First-principles data

Formula  Symmetry  Case  Method  Remark  Equilibrium activation energy of diffusion by P vacancies, from its most stable site (Mo-rich) [eV]  Equilibrium activation energy of diffusion by P vacancies, from its most stable site (P-rich) [eV]
MoP  P-6m2  solute Zn atoms, rich limits set by the pure elements or spontaneous vacancies, ignoring other compounds  RPBE on r2SCAN geometries  the same calculation in r2SCAN missed its lab check  3.37  5.23